Computed values

Formula  Space group  System  Method  Remark  Result
interstitial C near the interface of Al2O3 on 4H-SiC(0001)  -  5.4 Å into the 4H-SiC from interface 2, the C face, (000-1), of 4H-SiC against Al2O3, bonded to 1 C + 2 Si at charge +2, bonded to 4 Si at charge -2  r2SCAN meta-GGA  one site in one model; shallow levels aren't counted; the defect moves or rebonds away from this site; its depth differs with its charge  lowest-formation-energy charge state with the Fermi level at the valence band edge of 4H-SiC 2 e; stable charge state for E$_{F}$ at the 4H-SiC conduction band minimum -2 e
Ru2Al3  I4/mmm  Mn on Al's site, the lowest of the inequivalent sites  r2SCAN meta-GGA  not checked against measurements  dissolution energy of Mn with elemental bulk Mn and Al as reference states 1.03 eV
wurtzite Zn$_{0.67}$Mg$_{0.33}$O:Ti with 4.17% cation-site substitution and 4.17% of cation sites vacant for charge compensation  -  fully relaxed Zn$_{28}$Mg$_{16}$Ti$_{2}$O$_{48}$ supercell, one special quasi-random structure  r2SCAN+rVV10  this method missed its lab check; the cell is held, and may deform if free  basal-plane high-frequency permittivity ε$_{∞}$,11, 3 ∥ c 3.62; extraordinary component of the high-frequency dielectric tensor, E ∥ c 3.74
excess Ti atom in non-crystalline Si$_{4}$O$_{5}$N$_{2}$  -  charge +1 e, most stable site in each amorphous cell, cell-averaged  r2SCAN meta-GGA  a learned potential made the glass  q$_{Bader}$(Ti) 1.90 e; net magnetic moment (spin) 1 μ_B